Computed values

Within HSE06 hybrid DFT, ordered Cd0.75Hg0.25Te0.75S0.25 (Cm, monoclinic) (remark: doubtful: it includes the strain energy of another functional's geometry) is found to have an energy of mixing from Cd3HgTe4 and Cd3HgS4 in the Cm structure of 32.07 meV/atom.
Within DFT (PBEsol), ordered Cd0.75Hg0.25Te0.25S0.75 (Cm, monoclinic) is found to have an energy of mixing from Cd3HgTe4 and Cd3HgS4 in the Cm structure of 31.66 meV/atom.